First-principles data

Within r2SCAN+U, MnAlOF5 in Pc is found to have a ρ_calc of 3.80 g cm⁻³.
Within r²SCAN, Cs3TaSe6 in P1 is found to have a ρ_calc of 4.49 g cm⁻³, an energy relative to competing phases of 65 meV atom⁻¹ and a crystal binding energy relative to isolated atoms of 3.58 eV/atom.